* tetragonal ScSnTe (space group P4/nmm): LDA minimum optical phonon frequency ω_min at the Γ point (imaginary modes negative) 38.64 cm⁻¹
* cubic Cu3PS4 (space group P-43m): r2SCAN minimum optical phonon frequency ω_min at the Γ point (imaginary modes negative) 75.35 cm⁻¹